Calculations on monoclinic (P21/c) Hf0.5Zr0.5O2 with Sc on 12.5% of the cation sites and compensating vacancies on 3.12% of the O sites (clamped to the polar phase's (111) plane at +2% biaxial strain, in its own lowest orientation, one quasi-random Hf14Zr14Sc4O62 cell) with LDA (remark: not checked against measurements) yield a smallest pseudocubic lattice constant of 4.919 angstrom, an intermediate pseudocubic lattice constant of 5.042 angstrom and a longest pseudocubic lattice constant of 5.275 angstrom.
Calculations on the tetragonal (P42/nmc) phase of ZrO2 doped with In on 6.25% of cation sites, with 1.56% of the O sites vacant for charge compensation (clamped to the polar phase's (001) plane at 0% biaxial strain, in its own lowest orientation, one quasi-random Zr30In2O63 cell) with LDA (remark: not checked against measurements) yield a smallest pseudocubic lattice constant of 5.025 angstrom, an intermediate pseudocubic lattice constant of 5.027 angstrom and a longest pseudocubic lattice constant of 5.212 angstrom.
Calculations on tetragonal (P42/nmc) HfO2 with Cd on 6.25% of the cation sites and compensating vacancies on 3.12% of the O sites (stress-free, one quasi-random Hf30Cd2O62 cell) with HSE06 (remark: not checked against measurements; the tetragonal cell is distorted, and is tetragonal only on average) yield a smallest pseudocubic lattice constant of 5.099 angstrom, an intermediate pseudocubic lattice constant of 5.100 angstrom and a longest pseudocubic lattice constant of 5.147 angstrom.
Calculations on Sm-substituted Pbca ZrO2 (antipolar orthorhombic), Sm/(all cations) = 12.5%, compensating O vacancy site fraction = 3.12% (stress-free, one quasi-random Zr28Sm4O62 cell) with PBEsol (remark: not checked against measurements) yield a smallest pseudocubic lattice constant of 5.104 angstrom, an intermediate pseudocubic lattice constant of 5.149 angstrom and a longest pseudocubic lattice constant of 5.233 angstrom.
Calculations on tetragonal (P42/nmc) ZrO2 with Er on 18.8% of the cation sites and compensating vacancies on 4.69% of the O sites (stress-free, one quasi-random Zr26Er6O61 cell) with r2SCAN (remark: not checked against measurements; the tetragonal cell has distorted in this method; nearer to cubic than to tetragonal) yield a smallest pseudocubic lattice constant of 5.153 angstrom, an intermediate pseudocubic lattice constant of 5.154 angstrom and a longest pseudocubic lattice constant of 5.159 angstrom.
With LDA, we obtain for monoclinic (P21/c) ZrO2 with Er on 12.5% of the cation sites and compensating vacancies on 3.12% of the O sites (stress-free, one quasi-random Zr28Er4O62 cell) (remark: not checked against measurements) a smallest pseudocubic lattice constant of 5.130 angstrom, an intermediate pseudocubic lattice constant of 5.184 angstrom and a longest pseudocubic lattice constant of 5.271 angstrom.
With PBEsol, we obtain for the P21/c monoclinic phase of Hf0.5Zr0.5O2 with C dopants occupying 12.5% of cation sites (stress-free, one quasi-random Hf14Zr14C4O64 cell) (remark: not checked against measurements) a smallest pseudocubic lattice constant of 5.128 angstrom, an intermediate pseudocubic lattice constant of 5.186 angstrom and a longest pseudocubic lattice constant of 5.322 angstrom.
Calculations on defective monoclinic Hf0.75Zr0.25O2 (P21/c) containing non-charge-compensated O vacancies, 4.69% of O sites (stress-free, one quasi-random Hf24Zr8O61 cell) with r2SCAN+rVV10 (remark: not checked against measurements) yield a smallest pseudocubic lattice constant of 5.090 angstrom, an intermediate pseudocubic lattice constant of 5.200 angstrom and a longest pseudocubic lattice constant of 5.234 angstrom.
Calculations on tetragonal (P42/nmc) ZrO2 with Al on 6.25% of the cation sites and compensating vacancies on 1.56% of the O sites (clamped to the polar phase's (111) plane at +2% biaxial strain, in its own lowest orientation, one quasi-random Zr30Al2O63 cell) with r2SCAN (remark: not checked against measurements; the tetragonal cell is distorted, and is tetragonal only on average) yield a smallest pseudocubic lattice constant of 5.105 angstrom, an intermediate pseudocubic lattice constant of 5.113 angstrom and a longest pseudocubic lattice constant of 5.252 angstrom.
With PBEsol, we obtain for the P42/nmc tetragonal modification of HfO2 (clamped to the polar phase's (101) plane at -1% biaxial strain, in its own lowest orientation) (remark: not checked against measurements) a smallest pseudocubic lattice constant of 4.968 angstrom, an intermediate pseudocubic lattice constant of 5.062 angstrom and a longest pseudocubic lattice constant of 5.179 angstrom.
With HSE06, we obtain for ZrO2:Be (6.25 cat%) in the monoclinic P21/c phase with compensating V_O on 3.12% of sites (stress-free, one quasi-random Zr30Be2O62 cell) (remark: not checked against measurements) a smallest pseudocubic lattice constant of 5.158 angstrom, an intermediate pseudocubic lattice constant of 5.165 angstrom and a longest pseudocubic lattice constant of 5.337 angstrom.
Calculations on the tetragonal (P42/nmc) phase of ZrO2 doped with Yb on 12.5% of cation sites, with 3.12% of the O sites vacant for charge compensation (stress-free, one quasi-random Zr28Yb4O62 cell) with r2SCAN (remark: not checked against measurements) yield a smallest pseudocubic lattice constant of 5.123 angstrom, an intermediate pseudocubic lattice constant of 5.127 angstrom and a longest pseudocubic lattice constant of 5.175 angstrom.
With PBEsol, we obtain for polar orthorhombic (Pca21) ZrO2 with Sr on 3.12% of the cation sites and compensating vacancies on 1.56% of the O sites (clamped to the polar phase's (111) plane at 0% biaxial strain, in its own lowest orientation, one quasi-random Zr31SrO63 cell) (remark: not checked against measurements) a smallest pseudocubic lattice constant of 5.057 angstrom, an intermediate pseudocubic lattice constant of 5.093 angstrom and a longest pseudocubic lattice constant of 5.266 angstrom.
With HSE06, we obtain for ZrO2:Mn (9.38 cat%) in the monoclinic P21/c phase with compensating V_O on 4.69% of sites (stress-free, one quasi-random Zr29Mn3O61 cell) (remark: not checked against measurements) a smallest pseudocubic lattice constant of 5.168 angstrom, an intermediate pseudocubic lattice constant of 5.179 angstrom and a longest pseudocubic lattice constant of 5.317 angstrom.
Calculations on HfO2:Cd (9.38 cat%) in the monoclinic P21/c phase with compensating V_O on 4.69% of sites (stress-free, one quasi-random Hf29Cd3O61 cell) with HSE06 (remark: not checked against measurements) yield a smallest pseudocubic lattice constant of 5.151 angstrom, an intermediate pseudocubic lattice constant of 5.178 angstrom and a longest pseudocubic lattice constant of 5.319 angstrom.
With HSE06, we obtain for the tetragonal (P42/nmc) phase of Hf0.5Zr0.5O2 doped with Er on 12.5% of cation sites, with 3.12% of the O sites vacant for charge compensation (stress-free, one quasi-random Hf14Zr14Er4O62 cell) (remark: not checked against measurements; the tetragonal cell is distorted, and is tetragonal only on average) a smallest pseudocubic lattice constant of 5.114 angstrom, an intermediate pseudocubic lattice constant of 5.128 angstrom and a longest pseudocubic lattice constant of 5.139 angstrom.
With r2SCAN+rVV10, we obtain for monoclinic (P21/c) HfO2 with Sc on 6.25% of the cation sites and compensating vacancies on 1.56% of the O sites (clamped to the polar phase's (111) plane at 0% biaxial strain, in its own lowest orientation, one quasi-random Hf30Sc2O63 cell) (remark: not checked against measurements; the monoclinic phase is strongly distorted) a smallest pseudocubic lattice constant of 5.049 angstrom, an intermediate pseudocubic lattice constant of 5.160 angstrom and a longest pseudocubic lattice constant of 5.374 angstrom.
Calculations on (La, Al)-codoped ZrO2 in the antipolar Pbca structure (6.25% and 6.25% cation substitution, respectively, with compensating vacancies at 3.12% of O sites) (stress-free, one quasi-random Zr28La2Al2O62 cell) with r2SCAN+rVV10 (remark: not checked against measurements) yield a smallest pseudocubic lattice constant of 5.072 angstrom, an intermediate pseudocubic lattice constant of 5.125 angstrom and a longest pseudocubic lattice constant of 5.214 angstrom.
Calculations on ZrO2:Tm (12.5 cat%) in the monoclinic P21/c phase with compensating V_O on 3.12% of sites (stress-free, one quasi-random Zr28Tm4O62 cell) with r2SCAN (remark: not checked against measurements) yield a smallest pseudocubic lattice constant of 5.212 angstrom, an intermediate pseudocubic lattice constant of 5.223 angstrom and a longest pseudocubic lattice constant of 5.373 angstrom.
Calculations on Ce-doped monoclinic (P21/c) HfO2 with 6.25% of the cation sites substituted, the dopants filling adjacent cation planes in turn, normal to the polar phase's c axis (stress-free, Hf30Ce2O64 cell) with r2SCAN+rVV10 yield a smallest pseudocubic lattice constant of 5.117 angstrom, an intermediate pseudocubic lattice constant of 5.210 angstrom and a longest pseudocubic lattice constant of 5.282 angstrom.
Calculations on germanium-doped Hf0.5Zr0.5O2, antipolar orthorhombic phase (Pbca), dopant concentration 25% of cation sites (stress-free, one quasi-random Hf12Zr12Ge8O64 cell) with r2SCAN (remark: not checked against measurements) yield a smallest pseudocubic lattice constant of 4.988 angstrom, an intermediate pseudocubic lattice constant of 5.068 angstrom and a longest pseudocubic lattice constant of 5.189 angstrom.
With r2SCAN+rVV10, we obtain for antipolar orthorhombic Pbca ZrO2 (clamped to the polar phase's (001) plane at +1% biaxial strain, in its own lowest orientation) (remark: not checked against measurements) a smallest pseudocubic lattice constant of 4.994 angstrom, an intermediate pseudocubic lattice constant of 5.111 angstrom and a longest pseudocubic lattice constant of 5.323 angstrom.
With PBEsol, we obtain for Nb/N co-doped HfO2 (antipolar o-phase, Pbca, 6.25% Nb on cation sites, 3.12% N on anion sites) (stress-free, one quasi-random Hf30Nb2O62N2 cell) (remark: not checked against measurements) a smallest pseudocubic lattice constant of 4.983 angstrom, an intermediate pseudocubic lattice constant of 5.041 angstrom and a longest pseudocubic lattice constant of 5.214 angstrom.
Calculations on tetragonal (P42/nmc) HfO2 doped with 6.25 at.% Sn (cation basis) (clamped to the polar phase's (111) plane at 0% biaxial strain, in its own lowest orientation, one quasi-random Hf30Sn2O64 cell) with r2SCAN (remark: not checked against measurements; the tetragonal cell is distorted, and is tetragonal only on average) yield a smallest pseudocubic lattice constant of 5.070 angstrom, an intermediate pseudocubic lattice constant of 5.077 angstrom and a longest pseudocubic lattice constant of 5.235 angstrom.